Simulation summary

| Crystal | Space group | Case | Functional | Result |
|---|---|---|---|---|
| delafossite CuYO2 | R-3m, No. 166 | -0.5% strain applied along the [0001] axis | GGA-PBEsol | volume 15.0 A^3/atom |
| GaBiS2Te | Imm2, No. 44 | - | GGA-PBEsol | directionally averaged hole effective mass (harmonic mean) 1.382 m_e |